According to DFT (PBE), delta3-MoN ([0001] axis strained uniaxially by +1%) (remark: doubtful) has a strain-induced change in total energy of 1.745 meV/atom.
According to Stillinger-Weber (force field), Cd₂Zn₂Se₃Te (Pmm2) (shear strain of +1.2% between the [001] and [010] directions) has a strain-induced change in total energy of 0.412 meV/atom and a τ_shear of 0.415 GPa.
According to DFT (LDA), SnGeSeTe (R3m) ([0001] axis strained uniaxially by +1%) has a strain-induced change in total energy of 0.325 meV/atom and a uniaxial stress (+ tensile, − compressive) of 0.401 GPa.
At the PET-OMat-S (machine-learned potential) level, orthorhombic MgSiN2 (Pna21) (+2% biaxial strain in the (010) plane) shows a strain-induced change in total energy of 7.884 meV/atom and an average in-plane stress (tensile positive) of 5.846 GPa.
According to DFT (PBE), CuBiSCl₂ (Cmcm) ([010] axis strained uniaxially by -3%) has a strain-induced change in total energy of 1.862 meV/atom and a uniaxial stress (+ tensile, − compressive) of -0.783 GPa.
According to GFN1-xTB (tight binding), Ga₆P₅As (Pmm2) (+1.6% biaxial strain parallel to (100)) has a strain-induced change in total energy of 4.850 meV/atom and an average in-plane stress (tensile positive) of 2.112 GPa.
At the DFT (PBE) level, BaSrHf₂O₆ (P4/mmm) ([010] axis strained uniaxially by -2%) shows a strain-induced change in total energy of 4.572 meV/atom and a uniaxial stress (+ tensile, − compressive) of -4.914 GPa.
According to non-SCC DFTB (tight binding), rutile-type SiO₂ (shear strain of +1.2% between the [100] and [001] directions) has a strain-induced change in total energy of 0.947 meV/atom and a τ_shear of 3.378 GPa.